{"formula": "tetragonal MgNbCo2", "sg": "P4/mmm", "case": "(1 1 0) surface, 6.4 Å film", "xc": "DFT (r2SCAN)", "remark": "doubtful: it includes the strain energy of another functional's geometry", "γ_surf [J m-2]": 2.10}